With SevenNet-0 (machine-learned potential), we obtain for neutral fluorine at an interstitial site in hexagonal-diamond Ge (48-atom supercell, referenced to the pure elements) a formation energy of -1.99 eV.
With DFT (PBE), we obtain for ordered Hf₀.₆₂₅Zr₀.₃₇₅Si (C2) a calculated band gap of 0.00 eV.
With DFT (PBEsol), we obtain for a neutral vacancy on the oxygen sublattice in bixbyite In₂O₃ (Ia3̄) (simulation box of 40 atoms) a calculated widest gap near the Fermi level of 0.822 eV and a calculated gap between filled and empty levels of 0.822 eV. As measured, undoped In2O3 (Ia-3) has a band gap of 2.8 eV (indirect).
Calculations on a two-dimensional (2D) nanosheet of ordered Sn₀.₅Ge₀.₅S₀.₇₅Te₀.₂₅ (Pm) (2L) with DFT (LDA) (remark: doubtful: the gap is so narrow that the bands may be inverted) yield an electron effective mass of 0.21 electron masses.
Calculations on CdTiH₃F₃ (Pmmm) with DFT (r2SCAN) yield a density of states within about 0.4 eV of the Fermi level of 0.116 states/eV per atom, a spin polarisation near the Fermi level of 72.92 % and a largest spin moment on one atom of 0.381 μB.
Calculations on the (0 0 1) face of Mn₂ZnS₃ (Immm) (5.3 Å thick film) with DFT (PBEsol) (remark: not the ground state) yield a work function of 4.63 eV.
With DFT (PBEsol), we obtain for MnCoPtNi (Imma) a magnetic moment of 1.18 μB per atom.
With PBE+D3(BJ), we obtain for a neutral tellurium self-interstitial in ordered MoSe₁.₅Te₀.₅ (P3m1) (24-atom supercell, referenced to the pure elements) a formation energy of 3.73 eV.
With DFT (PBEsol), we obtain for the (010) surface of AlTaO4 (Pbcn) (5.6 Å film) a mean distance to the nearest neighbour of 1.801 Å, a distance between the film's outermost nuclei of 4.388 Å and a shortest distance between two atoms of 1.764 Å.
With DFT (LDA), we obtain for SrCu₂Sb₂ (P4/nmm) a density of states within about 0.2 eV of the Fermi level of 0.327 states/eV per atom.
With DFT (PBEsol), we obtain for ZrTi3O8 (I-42m) a volume of 10.1 Å³ per atom.
With WC, we obtain for the (0001) face of α-Al₂O₃ (4.3 Å thick film) (remark: doubtful: it includes the strain energy of another functional's geometry) a surface energy of 2.17 J/m². In the lab, Al2O3 (R-3c) shows a mean surface energy of 1 J/m² (from equilibrium with liquid nickel, sessile drop).